Computed values

- Ti3MoAl2 (P-3m1): EAM (force field) volume 18 Å³/atom
- Pb7MgSSe7 (P3m1): r²SCAN (remark: doubtful: the cells may differ in a second way, such as a distortion that only some of them made, so their differences needn't come from the stated change; without LO-TO splitting) highest zone-center phonon 250 cm-1
- GaCu2BS4 (I-4): LDA calculated band gap 1.9 eV
- Ga3In2N2As3 (Imm2): LDA (remark: doubtful: it includes the strain energy of another functional's geometry) formation energy -0.1 eV/atom
- Ag3ScAs2O8 (C2/m), under 8 GPa pressure: PBEsol (remark: without LO-TO splitting) highest zone-center phonon 850 cm-1
- LuLaS2 (P4/mmm): HISS (remark: without LO-TO splitting) highest zone-center phonon 327 cm-1
- Cu4ScLuO8 (I-4): HSE06 density of states within about 0.4 eV of the Fermi level 0.134 states/eV per atom, spin polarisation near the Fermi level 100 %, largest spin moment on one atom 0.477 μB, energy of mixing from ScCu2O4 and LuCu2O4 in the I41/a structure 2.094 meV/atom
- Ge3Si7 (R3m), (0001) in-plane biaxial strain of -0.75%: HSE06 volume 21 Å³/atom